Simulation summary

According to PBEsol ΔSCF on r2SCAN+rVV10 geometries, a surface Zn atom (bonded to 4 O; 1.3 Å below the adsorbate-free surface's top heavy atom; one of 2 alike) beside the adsorbed product of the step O-SnMe3* + H2O → O-SnMe2(OH)* + CH4 (earlier: SnMe4 binds at O-H and loses Me as CH4) on hydroxylated (0001) slab of wurtzite ZnO (bridging OH: 5.6 nm⁻²) (adsorbate coverage of 0.92 per nm²) (remark: its lab check passed, but had no case like this; the slab has an unscreened polarization field; the slab's own field lowers the top's lines by roughly 0.2 eV against the substrate's; its calibration, in a metal, may not carry over; the product may have lower forms) has an E$_{B}$(Zn 2p3/2) (adsorbate-free surface E$_{vac}$ = 0, calibrated to one experimental line) of 1024.43 eV.